Compound	Symmetry	Theory	Static k value
wolframite-type ScNbO4	P2/c	HSE06	24
Ba3Ga4O9	P-1	r2SCAN0	10
SrSmCoO4	I4mm	r2SCAN+U	18
SrAl2O4	C2	r2SCAN+rVV10	10
YAgO2	P63/mmc	HSEsol	9
Mg3Nb2O8	Cmce	r2SCAN	8
Zn5SeS4	I-4	r2SCANh	8
Ga4SnS8	R3m	HSEsol	14
La4Zn3O9	Pnma	r2SCAN0	37
BaCa2RhO5	Immm	r2SCAN, with PBEsol+U's ε∞	26
Ho3O4I	Cmcm	r2SCAN	12
CaPrCrO4	Cmc21	r2SCAN+U, with HSE06's ε∞	20
Sn3WO6	P1	r2SCAN	30
PbTaF7	P2_1/m	r2SCAN0	19
K2Ga4O7	P-31m	PBE0	11
Ca3MgSi2O8	Pmc21	r2SCAN+U	9